When MgZnO₂(Pmc21):Ga_Zn 6.25%, 1.3×10²¹ cm⁻³ (ordered alloy, periodically repeated neutral dopants, lattice constants fixed at the undoped r2SCAN values, no SOC) is calculated with HSE06 on r2SCAN geometries (remark: this method missed its lab check), the ΔEBM (pristine host, rigid-band model, equal electron density) is 1.117 eV, the Drude effective mass of the dopant-free host with as many conduction electrons, modelled with rigid bands is 0.488 m0 and the unscreened Drude plasma frequency of the pure host with equivalent rigid-band electron doping is 1.93 eV. When γ-InSe (R3m) with 3.12 at.% of the Se sublattice occupied by As (5.3×10^20 cm^-3) (bulk layered, fixed cell of the undoped crystal (r2SCAN+rVV10), periodic neutral dopants, lower-half site (along z) with 3 In nearest neighbors, 3m site, SOC excluded) is calculated with LAK on r2SCAN+rVV10 geometries (remark: the same calculation in HSE06 missed its lab check; another form is close in energy, and other methods may prefer it), the Moss–Burstein shift from rigid-band doping of the pure host to the same hole concentration is 0.598 eV, the optical effective mass of the undoped host at the same hole concentration in the rigid-band approximation is 0.560 m0 and the unscreened plasma energy of the undoped host in the rigid-band approximation at the same hole concentration is 1.14 eV. We ran LAK on r2SCAN+rVV10 geometries on γ-InSe (R3m) with Cl on 3.12% of the Se sites (5.3×10²⁰ cm⁻³) (bulk layered crystal, periodic array of neutral dopants, site beside 3 In (in its layer's upper half, along z), at the undoped r2SCAN+rVV10 lattice, no spin-orbit coupling) (remark: the same calculation in HSE06 missed its lab check) and found that its ΔEBM (pristine host, rigid-band model, equal electron density) is 0.749 eV, its Drude effective mass of the dopant-free host with as many conduction electrons, modelled with rigid bands is 0.353 m0 and its unscreened Drude plasma frequency of the pure host with equivalent rigid-band electron doping is 1.44 eV. We ran TASK on r2SCAN geometries on I-doped cubic ZnS (F-43m) with 6.25% of the S sites substituted (1.6×10²¹ cm⁻³) (periodically doped with neutral impurities, r2SCAN cell parameters from before doping, excluding SOC) (remark: the same calculation in HSE06 missed its lab check; the sampled k-points may miss some valleys) and found that its increase in the absorption threshold energy on adding the same number of electrons to the undoped host in jellium is 1.027 eV, its electron optical effective mass (undoped host, same electron concentration, jellium background) is 0.485 m0 and its unscreened ħω_p (undoped host, same electron count, jellium background) is 2.13 eV. We ran r2SCAN meta-GGA on Br-doped ZnSe (F-43m, 3.4×10²⁰ cm⁻³, 1.56% of Se sites substituted) (periodically doped with neutral impurities, r2SCAN cell parameters from before doping, excluding SOC) (remark: the same calculation in HSE06 missed its lab check) and found that its ΔEBM (pristine host, rigid-band model, equal electron density) is 0.953 eV, its Drude effective mass of the dopant-free host with as many conduction electrons, modelled with rigid bands is 0.300 m0 and its unscreened Drude plasma frequency of the pure host with equivalent rigid-band electron doping is 1.26 eV.